DFT results

crystal & space group & system & method & result \\
\hline
MnMg2SbO6 & P1 & T = 300 K & r²SCAN+U & phonon thermal conductivity along the a axis 12 W m⁻¹ K⁻¹; LTC along the b-axis 11 W m⁻¹ K⁻¹; lattice thermal conductivity along [001] 13 W m⁻¹ K⁻¹ \\
Mn(PO4)F & P-1 & at 300 K & r²SCAN+U & lattice contribution to the thermal conductivity 13 W m⁻¹ K⁻¹; isotopically pure κ_ph 13 W m⁻¹ K⁻¹; phonon thermal conductivity for a grain size of 100 nm 8.4 W m⁻¹ K⁻¹; lattice heat diffusivity 5.3 mm²/s; C_V per unit volume 2.45 MJ/(m³ K); anharmonic phonon linewidth as a percentage of phonon frequency (weighted by heat capacity) 1.1 \\